Calculated properties

HSE06-D3(BJ)//r2SCAN+rVV10 gives the reaction O-[C3H9Si]* + Y(MeCp)3 → O-Y(MeCp)2* + [C3H9Si]MeCp (Y(MeCp)3 = tris(methylcyclopentadienyl)yttrium) at a full inhibitor layer of (dimethylamino)trimethylsilane (bound by SiMe3(NMe2) + H* → SiC3H9* + C2H7N; 2.8 per nm²), less one molecule per cell, on OH-terminated amorphous SiO₂ (4.1 OH nm⁻²) (1.45 nm² supercell) (remark: not checked against measurements; one patch of a glass that a learned potential made; the slab has a lower form) a reaction energy (from the separated reactants to the adsorbed products) of 0.37 eV and a reaction energy (from the separated reactants to the separated products) of 0.19 eV.
optB88-vdW//r2SCAN+rVV10 gives the reaction [C2H6N]* + Hf(MeCp)2Me2 → Me* + [C2H6N]Hf(MeCp)2Me (Hf(MeCp)2Me2 = dimethylbis(methylcyclopentadienyl)hafnium) at a full inhibitor layer of bis(dimethylamino)dimethylsilane (bound by SiMe2(NMe2)2 → SiC4H12N* + C2H6N*; 1.3 per nm²) on clean W(110) surface (1.48 nm² supercell) (remark: not checked against measurements) a reaction energy (from the separated reactants to the adsorbed products) of -0.20 eV.
r2SCAN+rVV10 predicts that the reaction Mo(CO)6 → MoC6O6* (in which its C bonds to the surface's O) on clean amorphous HfO₂ (1.19 nm² supercell) (remark: not checked against measurements; one patch of a glass that a learned potential made) has a reaction energy (from the separated reactants to the adsorbed products) of -1.35 eV.
r2SCAN+rVV10 gives the reaction Hf(NMe2)4 → Hf(NMe2)3* + NMe2* (Hf(NMe2)4 = tetrakis(dimethylamido)hafnium) at a full inhibitor layer of benzenethiol (bound by PhSH → C6H5S* + ½ H2; 1.9 per nm²) on clean Ru(0001) surface (1.57 nm² supercell) (remark: not checked against measurements; the inhibitors move aside, over an unknown barrier) a reaction energy (from the separated reactants to the adsorbed products) of -0.08 eV.